When K₂Mo₃As₃ (#187) is calculated with r2SCAN+rVV10, the maximum plasma frequency is 2.65 eV and the ratio of the highest to the intermediate plasma energy ħω_p is 3.7.

We ran PBEsol on Cu6P2S (Immm) and found that its average linear CTE at room temperature from full quasi-harmonic PBEsol calculations is 22.8 ×10⁻⁶ K⁻¹ and its proportion of the expansion from γ > 0 modes offset by γ < 0 modes at room temperature in PBEsol is 0.0 %.

We ran PBEsol on Na2AgPb (F-43m) and found that its cell volume per atom is 23.0 Å^3/atom.

We ran the Bethe-Salpeter equation (on r2SCAN's bands, from G0W0's gap) on rock-salt calcium sulfide (#225) (gap: G0W0) and found that its calculated E_opt (lowest bright exciton, QP gap from G0W0) is 5.03 eV.